{"formula": "Mg2Zn2STe3", "sg": "Pmm2, no. 25", "xc": "SCAN", "remark": "doubtful: it includes the strain energy of another functional's geometry", "mixing energy relative to Mg4STe3 and Zn4STe3 in the Pmm2 structure [meV atom⁻¹]": 18.67}